amorphous InGaZnO₄ generated with a cooling rate of 270 K/ps, O atom (bonded to 2 In and 2 Zn; to 2 In and 1 Zn without the defect; 3.38 Å from the defect) at an O vacancy (charge +2; the missing O was bonded to 1 In, 1 Ga and 2 Zn; nearest metals Ga at 2.2 Å, In at 2.4 Å, Zn at 2.7 Å, Zn at 2.9 Å and Ga at 3.3 Å) | LAK on r²SCAN geometries (remark: such values missed their lab check; a learned potential made the glass) | NQCC C_Q for ¹⁷O 3.02 MHz